Computed values

formula & symmetry & method & bulk modulus K [GPa] \\
\hline
CoAgCu$_{2}$ & P2, monoclinic & EAM (force field) & 126 \\
Cd$_{6}$HgSeTe$_{6}$ & Cm, monoclinic & PET-OMAD-S (machine-learned potential) & 41 \\
PtAuSn$_{8}$ & C222, orthorhombic & DFT (PBE) & 54 \\
FeSi-type RuSi & P2$_{1}$3, cubic & PW91 & 205 \\